First-principles data

O interstitial near the amorphous Al₂O₃/amorphous InGa₃Zn₂O₈ interface, depth of 2.9 Å in amorphous Al₂O₃ from interface 2, 4 Al neighbor(s) in charge state +2, 3 Al neighbor(s) in charge state -2 by r2SCAN meta-GGA (remark: one site in one model; shallow levels aren't counted) → equilibrium trap charge state with E_F at E_v of a-InGa₃Zn₂O₈ 0.00 e, most stable charge state when E_F lies at the CBM of a-InGa₃Zn₂O₈ -2 e